Computed values

Q: What does r²SCAN+rVV10 give for perovskite (BaTiO₃)_8 containing 6 substitutional Zr at Ti positions (single quasi-random supercell, zero stress) (remark: not checked against measurements)?
A: The energy relative to 0.25 perovskite BaTiO3 + 0.75 perovskite BaZrO3 is 29.8 meV per formula unit.